Simulation summary

1. HgZn3S4 in Cm: LDA electron effective mass 0.12 m₀
2. Cr9Os5Pt in Cmm2: PBE average volume per atom 13 Å^3/atom
3. MoPt in P-6m2, (0001) biaxial strain, ε = -1%: r²SCAN computed bandgap energy 0.0 eV
4. In3Ga2AlN6 in Cm, uniaxial strain ∥ [001]: +1%: PBE lattice parameter a 12.40 angstrom, b 3.362 angstrom, lattice parameter c 8.155 angstrom, density ρ 6.020 g cm⁻³, mean NN distance 2.019 angstrom, d_min(N–first shell) 1.914 angstrom
5. CdZnS2 in P-4m2, -1% uniaxial strain along [110]: PBEsol average volume per atom 22 Å^3/atom
6. NaLiBi2Se4 in P4mm: PET-OMat-S (machine-learned potential) ΔE_f -0.7 eV/atom
7. Ag2NiSn in Fm-3m, at 12 GPa: PBEsol mean density of states in a window of roughly ±0.2 eV centred on E_F 0.432 states/eV per atom, mean carrier speed at the Fermi energy 7.531 10⁵ m/s
8. CoO2, two-dimensional structure, in-plane uniaxial ε = +0.8%, ⊥ shortest lattice translation: WC total magnetic moment per atom 0.3 μB/atom
9. KFe11O17 in R3m: PBE+U average volume per atom 13 Å^3/atom
10. BiFeO3 in R3m, at 2.5 GPa: PBEsol lattice parameter a 5.380 angstrom, lattice parameter c 6.775 angstrom, density ρ 9.176 g cm⁻³, mean NN distance 1.977 angstrom, Fe-site bond length averaged over the 6 nearest neighbours 1.924 angstrom; vs observed: BiFeO3 (R3c) at ambient pressure: density 8.37 g/cm³
11. Ti2Si3C5 in R3m: SCAN computed smallest valence-to-conduction band gap at the same k-point 1.650 eV
12. SnSiO4 in Pmma: PBEsol average volume per atom 23 Å^3/atom